DFT results

Q: What does HSE06 on r²SCAN geometries give for a Ga atom (bonded to 4 O at 1.83 to 1.93 Å) in amorphous In-Ga-Zn oxide (In:Ga:Zn = 3:2:1) (defect-free, quenched sample 3) (remark: such values missed their lab check; a learned potential made the glass)?
A: The quadrupole coupling C_Q of ⁷¹Ga is 22.0 MHz.

Q: What does r2SCAN give for a Ga atom (bonded to 4 O; to 5 O without the defect; 2.02 Å from the defect) at an O vacancy with one H 2.3 Å away (charge +1; as H on metal; the missing O was bonded to 1 In, 1 Ga and 2 Zn; the metals nearest to the vacant site are Ga at 2.0 Å, Zn at 2.2 Å, Zn at 2.4 Å, In at 3.0 Å and Ga at 3.1 Å) in amorphous InGaZnO4 (remark: such values missed their lab check; a learned potential made the glass)?
A: The quadrupole coupling C_Q of ⁷¹Ga is 32.3 MHz and the field-gradient asymmetry η is 0.69.

Q: What does LAK on r²SCAN geometries give for a Ga atom (neighbours O at 1.82, 1.83 and 1.94 Å; H at 1.60 Å; nearest metal Zn at 2.79 Å; 1.6 Å from the defect) at an O vacancy holding two H (charge 0; as two H on metals; the missing O was bonded to 2 Ga and 2 Zn; nearest metals Ga at 2.2 Å, Ga at 2.4 Å, Zn at 2.5 Å, Zn at 2.6 Å and Ga at 3.6 Å) in amorphous Ga-Zn-O with Ga:Zn = 2:1 (remark: such values missed their lab check; a learned potential made the glass)?
A: The quadrupole coupling C_Q of ⁷¹Ga is 26.1 MHz and the field-gradient asymmetry η is 0.45.

Task: estimate the r2SCAN result for a Ga atom (bonded to 5 O at 1.84 to 2.03 Å) in amorphous In-Ga-O with In:Ga = 2:1 (defect-free quenched configuration #3) (remark: such values missed their lab check; a learned potential made the glass).
Answer: quadrupole coupling C_Q of ⁷¹Ga -16.6 MHz and field-gradient asymmetry η 0.48

Q: What does HSE06 on r²SCAN geometries give for a Ga atom (bonded to 4 O; to 5 O without the defect; 2.40 Å from the defect) at an O vacancy (charge 0; the missing O was bonded to 1 In and 2 Ga; nearest metals In at 1.3 Å, Ga at 1.8 Å, Ga at 2.4 Å, In at 3.3 Å and Zn at 3.5 Å) in amorphous In-Ga-Zn oxide (In:Ga:Zn = 2:3:1) (remark: such values missed their lab check; a learned potential made the glass)?
A: The quadrupole coupling C_Q of ⁷¹Ga is 25.9 MHz.

Task: estimate the LAK on r²SCAN geometries result for a Ga atom (bonded to 5 O; 3.36 Å from the defect) (the lower in coupling of 2 such) at an O vacancy holding one H (charge -1; as H on metal; the missing O was bonded to 2 In and 2 Ga; nearest metals In at 1.8 Å, Ga at 2.0 Å, In at 2.1 Å, Ga at 2.5 Å and Ga at 3.7 Å) in amorphous In-Ga-O with In:Ga = 1:2 (remark: such values missed their lab check; a learned potential made the glass; metals trap two of the electrons, and in HSE06 such forms are almost never as stable as charge +1).
Answer: quadrupole coupling C_Q of ⁷¹Ga -14.6 MHz

Task: estimate the HSE06 on r²SCAN geometries result for a Ga atom (bonded to 4 O; 3.54 Å from the defect) at an O vacancy holding one H (charge -1; as H on metal; the missing O was bonded to 2 In and 2 Zn; nearest metals Zn at 1.7 Å, Zn at 1.9 Å, In at 2.4 Å, Zn at 2.5 Å and Ga at 3.2 Å) in amorphous In-Ga-Zn oxide (In:Ga:Zn = 3:1:1) (remark: such values missed their lab check; a learned potential made the glass; it may ionize in a larger cell; metals trap two of the electrons, and in HSE06 such forms are almost never as stable as charge +1; includes a lasting rearrangement of the glass).
Answer: quadrupole coupling C_Q of ⁷¹Ga -23.4 MHz

Q: What does HSE06 on r²SCAN geometries give for a Ga atom (neighbours O at 1.85, 1.86 and 1.93 Å; H at 1.57 Å; nearest metal Zn at 3.02 Å; 1.57 Å from the defect) at an O vacancy holding two H (charge 0; as two H on metals; the missing O was bonded to 1 Ga and 3 Zn; nearest metals Ga at 1.7 Å, Zn at 2.2 Å, Zn at 2.4 Å, Zn at 2.5 Å and Zn at 3.3 Å) in amorphous Ga-Zn oxide (Ga:Zn = 1:2) (remark: such values missed their lab check; a learned potential made the glass; includes a lasting rearrangement of the glass)?
A: The quadrupole coupling C_Q of ⁷¹Ga is 20.1 MHz and the field-gradient asymmetry η is 0.81.

Q: What does r2SCAN give for a Ga atom (bonded to 4 O; 3.31 Å from the defect) at an O vacancy holding one H (charge +1; as H on metal; the missing O was bonded to 2 In, 1 Ga and 1 Zn; nearest metals In at 2.0 Å, Zn at 2.1 Å, In at 2.4 Å, Ga at 3.0 Å and Ga at 3.3 Å) in non-crystalline In–Ga–Zn oxide with [In]:[Ga]:[Zn] = 1:3:2 (remark: such values missed their lab check; a learned potential made the glass)?
A: The quadrupole coupling C_Q of ⁷¹Ga is -14.7 MHz and the field-gradient asymmetry η is 0.02.

Q: What does LAK on r²SCAN geometries give for a Ga atom (bonded to 4 O and 1 H; to 6 O without the defect; 1.74 Å from the defect) at an O vacancy with one H 3.6 Å away (charge -1; as H on metal; the missing O was bonded to 2 In, 1 Ga and 1 Zn; the metals nearest to the vacant site are Zn at 1.8 Å, In at 1.8 Å, Zn at 2.5 Å, In at 2.7 Å and In at 3.5 Å) in non-crystalline In–Ga–Zn oxide with [In]:[Ga]:[Zn] = 4:1:1 (remark: such values missed their lab check; a learned potential made the glass; it may ionize in a larger cell; metals trap two of the electrons, and in HSE06 such forms are almost never as stable as charge +1)?
A: The quadrupole coupling C_Q of ⁷¹Ga is -18.2 MHz.

Task: estimate the r2SCAN result for a Ga atom (bonded to 5 O; 3.23 Å from the defect) at an O vacancy with one H 3.0 Å away (charge -1; as H on metal; the missing O was bonded to 3 Ga; the metals nearest to the vacant site are Ga at 1.0 Å, Ga at 1.8 Å, Ga at 2.5 Å, Ga at 3.0 Å and Ga at 3.2 Å) in amorphous-phase Ga₂O₃ (remark: such values missed their lab check; a learned potential made the glass; metals trap two of the electrons; includes a lasting rearrangement of the glass).
Answer: quadrupole coupling C_Q of ⁷¹Ga -12.6 MHz and field-gradient asymmetry η 0.54

Q: What does LAK on r²SCAN geometries give for a Ga atom (bonded to 4 O; 3.55 Å from the defect) at an O vacancy (charge +2; the missing O was bonded to 1 In and 2 Ga; nearest metals Ga at 2.2 Å, Ga at 2.3 Å, In at 2.5 Å, Ga at 2.8 Å and Ga at 3.6 Å) in amorphous In-Ga oxide (In:Ga = 1:1) (remark: such values missed their lab check; a learned potential made the glass)?
A: The quadrupole coupling C_Q of ⁷¹Ga is 14.4 MHz.

Q: What does LAK on r²SCAN geometries give for a Ga atom (bonded to 4 O; 3.77 Å from the defect) at an O vacancy (charge +2; the missing O was bonded to 3 Ga; nearest metals Ga at 1.8 Å, Ga at 2.4 Å, Ga at 2.6 Å, Ga at 2.9 Å and Ga at 3.3 Å) in amorphous Ga-Zn-O with Ga:Zn = 5:1 (remark: such values missed their lab check; a learned potential made the glass; includes a lasting rearrangement of the glass)?
A: The quadrupole coupling C_Q of ⁷¹Ga is 19.6 MHz.

Task: estimate the r2SCAN result for a Ga atom (bonded to 4 O; 3.53 Å from the defect) at an O vacancy with one H 4.2 Å away (charge -1; as H on metal; the missing O was bonded to 1 In and 3 Zn; the metals nearest to the vacant site are Ga at 1.5 Å, In at 1.8 Å, Zn at 2.5 Å, Zn at 2.6 Å and Zn at 3.3 Å) in amorphous In-Ga-Zn oxide (In:Ga:Zn = 1:1:4) (remark: such values missed their lab check; a learned potential made the glass; metals trap two of the electrons, and in HSE06 such forms are almost never as stable as charge +1).
Answer: quadrupole coupling C_Q of ⁷¹Ga -13.0 MHz and field-gradient asymmetry η 0.43

Task: estimate the HSE06 on r²SCAN geometries result for a Ga atom (bonded to 4 O; 3.41 Å from the defect) at an O vacancy (charge 0; the missing O was bonded to 2 Ga and 1 Zn; nearest metals Ga at 1.5 Å, Ga at 1.5 Å, Zn at 2.1 Å, Zn at 3.0 Å and Zn at 3.4 Å) in amorphous Ga-Zn oxide (Ga:Zn = 1:5) (remark: such values missed their lab check; a learned potential made the glass; the sign means little, as η is near 1).
Answer: quadrupole coupling C_Q of ⁷¹Ga -21.4 MHz

Q: What does LAK on r²SCAN geometries give for a Ga atom (bonded to 4 O; 3.57 Å from the defect) at interstitial H (charge -1; as H on metal; nearest metals In at 1.8 Å, Zn at 1.9 Å, Zn at 2.5 Å, Zn at 3.0 Å and Zn at 3.0 Å) in non-crystalline In–Ga–Zn oxide with [In]:[Ga]:[Zn] = 1:3:6 (remark: such values missed their lab check; a learned potential made the glass; usually not the lowest form at this charge)?
A: The quadrupole coupling C_Q of ⁷¹Ga is -13.9 MHz.